Computed values

| Compound | Symmetry | System | Functional | RPA-corrected iron vacancy formation energy [eV] |
|---|---|---|---|---|
| Al₂Fe₃Mn | #65 | neutral Fe vacancy | r2SCAN with the RPA's correction | 1.73 |
| Fe₂HoGe₂ | #139 | neutral Fe vacancy | r2SCAN with the RPA's correction | 1.35 |